First-principles data

Fe<sub>2</sub>Ni<sub>3</sub>Ge (P-3m1), under an applied pressure of 3 GPa by CHGNet 0.3.0 (machine-learned potential) → cell volume per atom 11.4 Å³ per atom
Zr<sub>5</sub>W<sub>2</sub> (R-3m) by DFT (PBEsol) → wavenumber of the lowest-lying optical phonon at the Brillouin zone centre (negative if imaginary) 54.65 cm-1
Rb<sub>2</sub>LaBiTe<sub>4</sub> (P2/m), under an applied pressure of 1 GPa by r2SCAN meta-GGA → hole effective mass (harmonic mean over directions) 0.597 m0, isotropic shear modulus μ (Hill approximation) 16.45 GPa, VRH-averaged elastic modulus E 42.05 GPa, Poisson's ratio (Hill) 0.278, longitudinal sound velocity v<sub>l</sub> (polycrystalline) 3.127 km/s
La<sub>2</sub>Er<sub>2</sub>In<sub>2</sub>O (I4/mmm) by SevenNet-l3i5 (machine-learned potential) → wavenumber of the lowest-lying optical phonon at the Brillouin zone centre (negative if imaginary) 46.75 cm-1